According to vdW-DF3-opt1, a neutral C vacancy (next to 6 Zr) in Hf3Zr3C2N4 in P3m1 (36-atom cell, from the pure elements) (remark: doubtful: it includes the strain energy of another functional's geometry) has a formation energy of 1.7 eV.
At the r2SCAN level, BaSrLaO₃ in C2/c shows a volume of 18 Å³/atom.
According to r2SCAN, the neutral Li interstitial in YIn₆GaN₈ in P-42m (supercell of 32 atoms) has a largest shift of a host atom of 0.130 Å.
According to r2SCAN+SOC, a neutral Hf-on-Nb antisite defect (site 1 of 3) in HfNb₃WC₅ in R3m (supercell of 40 atoms) has a density of states within about 0.4 eV of the Fermi level of 0.306 states/eV per atom.
According to PBEsol, CsGeTaS₅ in P-1 has a calculated band gap of 0.8 eV. Experiment gives CsGeTaS5 (triclinic) a band gap of 1.99 eV.
At the PBEsol level, YSc3BiTe3 in Amm2 shows a density of states within about 0.4 eV of the Fermi level of 0.640 states/eV per atom, a highest zone-centre vibration of the computed cell of 211.6 cm⁻¹ and an energy of mixing from Sc4BiTe3 and Y4BiTe3 in the Cmmm structure of 10.72 meV/atom.
At the r2SCAN level, a neutral Hf vacancy (11-fold site) in Hf6SiBi2 in P31m (27-atom cell) shows a mean outward shift of the defect site's first shell of neighbours of -0.034 Å and a largest shift of a host atom of 0.108 Å.
According to r2SCAN, KInS in Cmcm has a lattice constant a of 3.954 Å, a lattice constant b of 14.89 Å and a lattice constant c of 6.065 Å.
At the HSE06+D3(BJ) level, a sheet of VSe2 in P63/mmc (2 layers) shows a calculated band gap of 0.0 eV.
According to optPBE-vdW, a Hg dopant on a Cd site in a sheet of cadmium iodide (CdI₂) (1 in every 16 substituted) has an electron affinity of 4.6 eV.
At the MS0 level, the (110) surface of Sr3Zn3Ga in P-1 (8.4 Å film) (remark: doubtful: it includes the strain energy of another functional's geometry) shows a surface energy of 0.7 J/m2.
At the PBEsol level, a (10-10)-oriented FePt₂ surface in P6₃/mmc (14.9 Å thick layer) shows a surface energy of 2.0 J/m2.